DFT results

According to r2SCAN meta-GGA, the (001) surface of Ni4Sn (Imma) has a work function of 4.32 eV. At the r2SCAN meta-GGA level, the LiB6(100) surface (Pm-3m) shows a work function of 3.86 eV. At the r2SCAN meta-GGA level, the CoMnGe4(110) surface (I4/m) shows a work function of 4.81 eV. According to r2SCAN meta-GGA, the (110) surface of Nb3Mo (Fm-3m) has a work function of 4.51 eV. At the r²SCAN+rVV10 level, the (10-1) surface of La4AgTe3 (P2/c) shows a work function of 2.95 eV. According to r2SCAN meta-GGA, the Zr4N3(101) surface (C2/m) has a work function of 2.97 eV. At the r2SCAN meta-GGA level, the CuSc3(011) surface (Pnma) shows a work function of 3.44 eV. According to r2SCAN meta-GGA, the Pd6Si(113) surface (Cmcm) has a work function of 4.90 eV. At the r2SCAN meta-GGA level, the (112) surface of CoAl6 (Cmcm) (no spin) shows a work function of 4.14 eV. According to r2SCAN meta-GGA, the SnAuK(011) surface (Pnma) has a work function of 2.29 eV. According to r2SCAN meta-GGA, the Hf2CS MAX phase(0001) surface has a work function of 5.19 eV. At the r2SCAN meta-GGA level, the CoMgSrN2(20-1) surface (C2/m) shows a work function of 1.68 eV.